Simulation summary

[DD-r²SCANH with spin-orbit coupling] Cs2MgCl4 (Pnma, No. 62): DD-r²SCANH direct–fundamental gap difference E_g,dir − E_g = 0.00 eV
[HSE06] ThZnSiO (P4/nmm): total magnetic moment per atom = 0.00 μ_B/atom